First-principles data

* fluorinated m-ZrO2(-111) with 18.0 F/nm², reaction Zr* + 4 F* + 2 H(Me2amd)(g) → Zr vacancy + ZrF2(Me2amd)2(g) + 2 HF(g) (Me2amd = N,N'-dimethylacetamidinate) at a top Zr atom (originally bonded to already come out onto the surface, 6.4 Å from its site, and has 6 F), in a rebuilt form of the surface, 1.33 nm² cell: rev-vdW-DF2//r²SCAN+rVV10 (remark: r2SCAN+rVV10 missed its lab check on which materials etch; the surface has many rebuilt forms, and lower ones may exist; the surface is metastable, as it has a lower form) energy of the overall reaction per atom removed 2.89 eV
* AlF3 (amorphous), reaction Al* + 3 F* + 3 Zn(C2H5)2(g) → Al vacancy + Al(C2H5)3(g) + 3 ZnF(C2H5)(g) at a top Al atom (originally bonded to 5 F), 1.39 nm² cell: r²SCAN+rVV10 (remark: this method missed its lab check on which materials etch; one site of one small amorphous model) energy of the overall reaction per atom removed 6.70 eV
* Al2O3 bulk phase [R-3c], etch reaction 1/2 Al2O3(s) + 3 HCl(g) + pyridine(g) → AlCl3(py)(g) + 1.5 H2O(g) (py = pyridine): HSE06-D3(BJ)//r²SCAN+rVV10 (remark: only r2SCAN+rVV10 has a lab check's verdict) energy of the overall reaction per atom removed -0.27 eV
* LiF bulk phase [Fm-3m], etch reaction LiF(s) + 2 NH3(g) → LiF(NH3)2(g): RPBE//r²SCAN+rVV10 (remark: only r2SCAN+rVV10 has a lab check's verdict) energy of the overall reaction per atom removed 0.96 eV
* AlOF (amorphous), reaction Al* + 3 F* + 2 SiCl4(g) → Al vacancy + AlFCl2(g) + 2 SiFCl3(g) at a top Al atom (originally bonded to 4 F and 2 O), in a rebuilt form of the surface, 1.39 nm² cell: r²SCAN+rVV10 (remark: this method missed its lab check on which materials etch; one site of one small amorphous model) energy of the overall reaction per atom removed 4.94 eV
* ZnO bulk phase [P63mc], etch reaction ZnO(s) + 2 CH3OH(g) → Zn(OCH3)2(g) + H2O(g): HSE06-D3(BJ)//r²SCAN+rVV10 (remark: only r2SCAN+rVV10 has a lab check's verdict) energy of the overall reaction per atom removed 2.21 eV
* HfF4(100) + 1 HfF4 unit, reaction Hf* + 4 F* + 3 SiBr4(g) → HfFBr3(g) + 3 SiFBr3(g) at the added Hf atom (originally bonded to 6 F), 1.52 nm² cell: HSE06-D3(BJ)//r²SCAN+rVV10 (remark: r2SCAN+rVV10 missed its lab check on which materials etch) energy of the overall reaction per atom removed 0.80 eV
* SnF4 bulk phase [I4/mmm], etch reaction SnF4(s) + HCOOH(g) → SnF3(HCOO)(g) + HF(g): HSE06-D3(BJ)//r²SCAN+rVV10 (remark: only r2SCAN+rVV10 has a lab check's verdict) energy of the overall reaction per atom removed 1.57 eV
* bare bixbyite In2O3(111), reaction In* + 3 HCl(g) + 2 pyridine(g) → In vacancy holding 3 H + InCl3(py)2(g) (py = pyridine) at a top In atom (originally bonded to 5 O), 1.78 nm² cell: ωB97M-V//r²SCAN+rVV10 (remark: not checked against measurements) energy of the overall reaction per atom removed -3.67 eV
* LaF3(0001), reaction La* + 3 F* + 3 Zn(C2H5)2(g) → La vacancy + La(C2H5)3(g) + 3 ZnF(C2H5)(g) at a top La atom (originally bonded to 9 F), 1.33 nm² cell: RPBE//r²SCAN+rVV10 (remark: r2SCAN+rVV10 missed its lab check on which materials etch) energy of the overall reaction per atom removed 7.67 eV
* bulk ZrF4 [C2/c], etch reaction ZrF4(s) + 2 THF(g) → ZrF4(THF)2(g): r²SCAN+rVV10 energy of the overall reaction per atom removed 0.62 eV
* NiF2(110), reaction Ni* + 2 F* + 2 Al(CH3)3(g) → Ni vacancy + Ni(CH3)2(g) + 2 AlF(CH3)2(g) at a top Ni atom (originally bonded to 5 F), 1.20 nm² cell: RPBE//r²SCAN+rVV10 (remark: r2SCAN+rVV10 missed its lab check on which materials etch; another spin state is close in energy) energy of the overall reaction per atom removed 0.58 eV
* fluorinated monoclinic HfO2(-111), with 18.3 F per nm², reaction Hf* + 4 F* + 3 H(Me2amd)(g) → Hf vacancy + HfF(Me2amd)3(g) + 3 HF(g) (Me2amd = N,N'-dimethylacetamidinate) at a top Hf atom (originally bonded to already come out onto the surface, 6.3 Å from its site, and has 6 F), in a rebuilt form of the surface, 1.31 nm² cell: HSE06-D3(BJ)//r²SCAN+rVV10 (remark: r2SCAN+rVV10 missed its lab check on which materials etch; the surface has many rebuilt forms, and lower ones may exist; the surface is metastable, as it has a lower form) energy of the overall reaction per atom removed 3.77 eV
* (10-14)-oriented MgCl2 surface, reaction Mg* + 2 Cl* + NH3(g) → Mg vacancy + MgCl(NH2)(g) + HCl(g) at a top Mg atom (originally bonded to 5 Cl), 1.56 nm² cell: rev-vdW-DF2//r²SCAN+rVV10 (remark: r2SCAN+rVV10 missed its lab check on which materials etch) energy of the overall reaction per atom removed 4.48 eV
* (001)-oriented CuCl2 surface, reaction Cu* + 2 Cl* + 2 C2H6(g) → Cu vacancy + Cu(C2H5)2(g) + 2 HCl(g) at a top Cu atom (originally bonded to 4 Cl), 1.67 nm² cell: rev-vdW-DF2//r²SCAN+rVV10 (remark: r2SCAN+rVV10 missed its lab check on which materials etch; a lower magnetic state may exist; its electronic state is in doubt) energy of the overall reaction per atom removed 5.61 eV
* (010)-oriented YF3 surface, reaction Y* + 3 F* + SiI4(g) → Y vacancy + YF2I(g) + SiFI3(g) at a top Y atom (originally bonded to 8 F), 1.66 nm² cell: HSE06-D3(BJ)//r²SCAN+rVV10 (remark: r2SCAN+rVV10 missed its lab check on which materials etch) energy of the overall reaction per atom removed 5.52 eV